Simulation summary

## ScFe6Al6 (Immm)
r²SCAN results
stabilisation of the most favourable collinear or non-collinear magnetic structure with respect to FM: 0.0 meV per magnetic atom

## Mn2FeGe3 (Cmmm)
r²SCAN results
stabilisation of the most favourable collinear or non-collinear magnetic structure with respect to FM: 0.0 meV per magnetic atom